Mo (space group Im3̄m, #229), (100) cleavage through a layer of substitutional Ge on Mo sites, germanium sheet concentration 2.52/nm², equivalent to 1 in every 4 primitive planar cells, neutral supercell, split at an interlayer distance of 1.58 Å
functional: r2SCAN meta-GGA
remark: r2SCAN probably overstates the clean faces' magnetism
rigid separation energy (at a rigid opening of 0.25 Å): 0.433 J/m²
rigid separation energy (at a rigid opening of 0.45 Å): 1.113 J/m²
rigid separation energy (at a rigid opening of 0.61 Å): 1.730 J/m²
rigid separation energy (at a rigid opening of 0.65 Å): 1.886 J/m²
rigid separation energy (at a rigid opening of 0.9 Å): 2.828 J/m²
rigid separation energy (at a rigid opening of 1.4 Å): 4.345 J/m²